Simulation summary

IrRh₄Al₅ (P4/mmm), neutral Rh vacancy defect (Vac_Rh) (site 1 of 2), 40 atoms/cell by r²SCAN => average nearest-neighbor outward relaxation at the defect site -0.074 Å, maximum host-atom displacement 0.077 Å